DFT (r2SCAN) predicts that tetragonal NiCrHf2 in P4/mmm has a net magnetization of 0.38 μB/atom. DFT (r2SCAN) predicts that La2Ag3Ga in Imm2 has a La 5d electron count per atom (filled states) of 2.1, an occupied La 5d band centre relative to EF of -2.00 eV, a La 4f electron count per atom (filled states) of 0.1, an occupied La 4f band centre relative to EF of -1.57 eV, an Ag 4d electron count per atom (filled states) of 9.7 and an occupied Ag 4d band centre relative to EF of -5.17 eV. r2SCAN+rVV10 predicts that triclinic YPSe2S2 in P-1 has an electron effective mass of 0.87 m_e. r2SCAN+rVV10 predicts that triclinic C36H34N2NiO6 in P-1 has an elastic stiffness constant C44 of 9.3 GPa, an elastic stiffness constant C55 of 8.3 GPa, an elastic stiffness constant C66 of 11.5 GPa, an elastic stiffness constant C14 of 0.0 GPa, an elastic stiffness constant C15 of 0.0 GPa and an elastic stiffness constant C16 of 2.7 GPa. r2SCAN+rVV10 predicts that Rb2SrCd2S4 in C2/m has an electron effective mass of 0.31 m_e. DFT (r2SCAN) predicts that orthorhombic RuCaB4 in Cmmm has an average Bader volume of Ca of 10.8 Å^3, an average Bader volume of Ru of 14.2 Å^3 and an average Bader volume of B of 8.9 Å^3. r2SCAN+U+rVV10 shifted to the HSE06 gap gives monoclinic CrBrCl in Cm a zero-frequency electronic refractive index of 1.88, a high-frequency relative permittivity of 3.54, a n(589 nm) of 1.92, a Δn(λ → ∞) of 0.154, a Δn(589 nm) of 0.170 and a Vd of 30. r2SCAN+rVV10 gives BaSrRhGe in R3m (remark: metallic, and in good metals electrons carry most of the heat) an electronic part of the thermal conductivity (WF law, r2SCAN, 300 K) of 10 W m⁻¹ K⁻¹, a B/G ratio of 3.44, a longitudinal elastic wave velocity (vl) of 2.68 km s⁻¹, a sound velocity vT (shear mode) of 1.23 km s⁻¹, an average acoustic velocity of 1.38 km s⁻¹, a Debye temperature of 126 K and a κ_min of 0.27 W m⁻¹ K⁻¹. DFT (r2SCAN) gives monoclinic Pd2Mg2Sc3 in C2/m a worst-axis resistivity scaling figure of merit ρ0 × λ of 24.7 ×10⁻¹⁶ Ω m². r2SCAN+rVV10 gives monoclinic CeSrRb2Br8 in P2/m an energy above the ground-state hull of 104 meV atom⁻¹, an atomisation energy per atom of 3.60 eV atom⁻¹ and a mass density of 3.61 g/cm3. r2SCAN+rVV10 predicts that tetragonal Ba4H4ICl3 in P4mm has a dNN(Ba–H) of 2.62 Å, a dNN(Ba–Cl) of 3.12 Å and a dNN(Ba–I) of 3.48 Å. DFT (r2SCAN) predicts that orthorhombic Ga2RhHf in Cmcm has a formation energy from the elements of -0.72 eV atom⁻¹. DFT (r2SCAN) predicts that Mg2NiAl3 in P63/mmc has a volume per atom of 16.2 A^3/atom. r2SCAN+U gives rhombohedral CaFe2O7B2 in R32 an elastic stiffness constant C11 of 149 GPa, an elastic stiffness constant C12 of 63.9 GPa, an elastic stiffness constant C13 of 57.8 GPa, an elastic stiffness constant C33 of 130 GPa, an elastic stiffness constant C44 of 10.3 GPa and an elastic stiffness constant C14 of 5.5 GPa. r2SCAN+U predicts that CuMgMn3O8 in C2/m has an effective mass of electrons at an angle of 13° to the crystallographic a axis of 0.86 m_e, an effective electron mass in the b direction of 1.3 m_e and an electron effective mass at 13° from c* of 1.7 m_e. r2SCAN+U gives trigonal Mn2PbRb3F9 in P-3m1 a Mn-site μ_spin magnitude (incl. SOC) of 4.23 μB. DFT (r2SCAN) predicts that tetragonal Pd4VTi5 in P4/mmm has a formation energy from the elements of -0.43 eV atom⁻¹. DFT (r2SCAN) predicts that tetragonal Pt4Rh3Ni in I4/mmm has an average interband contribution to Im(ε) in the 800–2500 nm range of 72. DFT (r2SCAN) predicts that orthorhombic PtSr2Ge3 in Pmm2 has an elastic stiffness constant C11 of 113 GPa, an elastic stiffness constant C12 of 24.6 GPa, an elastic stiffness constant C13 of 73.3 GPa, an elastic stiffness constant C22 of 90.0 GPa, an elastic stiffness constant C23 of 17.9 GPa and an elastic stiffness constant C33 of 144 GPa. r2SCAN+rVV10 predicts that monoclinic UPb2Rb3S6 in C2/m has a Rb 4p electron count per atom (filled states) of 6.0, an occupied Rb 4p band centre relative to the VBM of -10.60 eV, a Pb 6s electron count per atom (filled states) of 1.9, an occupied Pb 6s band centre relative to the VBM of -6.45 eV, a Pb 6p electron count per atom (filled states) of 1.5 and a U 6d electron count per atom (filled states) of 2.6. GW (G0W0 from r2SCAN) predicts that rhombohedral ordered In1.5Ga0.5O3 in R-3 has a calculated Eg (direct) of 3.41 eV, a quasiparticle weight at the valence band maximum of 0.77, a quasiparticle residue at the bottom of the conduction band of 0.84, a calculated energy gap including spin-orbit interaction of 3.30 eV and a calculated lowest direct bandgap including spin-orbit interaction of 3.41 eV. DFT (r2SCAN) gives YIr3Al2 in P6/mmm a reflectivity (450 nm) of 56 %, a reflectivity (550 nm) of 60 %, a reflectivity (633 nm) of 56 % and a reflectivity (650 nm) of 56 %. hybrid DFT (HSE06) predicts that TlAg2RuF8 in P2/m has a calculated Eg (direct) of 0.33 eV. r2SCAN+rVV10 gives monoclinic palladium diselenide in P21/c an elastic stiffness constant C11 of 34.4 GPa, an elastic stiffness constant C12 of 21.6 GPa, an elastic stiffness constant C13 of 35.4 GPa, an elastic stiffness constant C22 of 134 GPa, an elastic stiffness constant C23 of 24.2 GPa and an elastic stiffness constant C33 of 149 GPa. DFT (r2SCAN) predicts that cubic Ni5Nb in F-43m has a niobium electric field gradient (Vzz) of 0.00 ×10²¹ V/m². DFT (r2SCAN) gives rhombohedral Sn2Pd4YLa in R-3m a position of the reflectivity dip of 470 nm and a minimum reflectance of the dip of 32 %. DFT (r2SCAN) gives rhombohedral Ga2Ag2Mg2Ba in R-3m (remark: metallic, and in good metals electrons carry most of the heat) a B/G ratio of 2.43, a longitudinal elastic wave velocity (vl) of 3.71 km s⁻¹, a sound velocity vT (shear mode) of 1.91 km s⁻¹, an average acoustic velocity of 2.14 km s⁻¹, a Debye temperature of 223 K and a κ_min of 0.51 W m⁻¹ K⁻¹. hybrid DFT (HSE06) gives rhombohedral Ag8SF6 in R-3 a calculated bandgap of 1.09 eV. hybrid DFT (HSE06) gives paraelectric tin thiohypodiphosphate a calculated Eg (direct) of 2.59 eV, a calculated energy gap including spin-orbit interaction of 2.40 eV and a calculated lowest direct bandgap including spin-orbit interaction of 2.56 eV. DFT (r2SCAN) gives orthorhombic VTi5C3 in Cmmm a vanadium electric field gradient (Vzz) of -7.47 ×10²¹ V/m², a (Vxx − Vyy)/Vzz at the V site of 0.89, an unsigned quadrupole coupling constant (QCC) of V of 9.40 MHz and a highest zero-field quadrupole resonance frequency of the V nuclei of 1.84 MHz. DFT (r2SCAN) predicts that rhombohedral Au2PtBa6S in R3 has an avg. Bader charge (Ba) of 1.11 e, an avg. Bader charge (Pt) of -1.79 e, an avg. Bader charge (Au) of -1.66 e and an avg. Bader charge (S) of -1.54 e. DFT (r2SCAN) gives Sr2YSbO6 in R-3 an electron effective mass of 0.44 m_e.